Simulation summary

* tetragonal potassium nickel oxide K$_{2}$NiO$_{2}$ (#139), Ba at the K position (Ba$_{K}$), under -1% of biaxial strain in the (001) plane, 1 in 10: DFT (PBEsol) (remark: doubtful) average nearest-neighbor distance at the 5-coordinate dopant site 2.638 Å
* cubic lanthanum boride LaB$_{12}$ (#225), N at the B position (N$_{B}$), 8.33% N: r2SCAN meta-GGA average nearest-neighbor distance at the 5-coordinate dopant site 1.739 Å, volume change per atom -2.925 %
* AgCuS (Pnma), Cl substituting for S, 1 in 8: r2SCAN meta-GGA average nearest-neighbor distance at the 5-coordinate dopant site 2.749 Å, volume change per atom 2.524 %
* monoclinic lithium scandium tantalum sulfide LiScTaS$_{4}$ (#10), Cl at the S position (Cl$_{S}$) (5-fold site), 12.5% Cl: DFT (PBEsol) average nearest-neighbor distance at the 5-coordinate dopant site 2.900 Å, volume change per atom 9.434 %
* cubic yttrium boride YB$_{6}$ (#221), C at the B position (C$_{B}$), 16.7% C: r2SCAN meta-GGA average nearest-neighbor distance at the 5-coordinate dopant site 1.640 Å, volume change per atom -3.275 %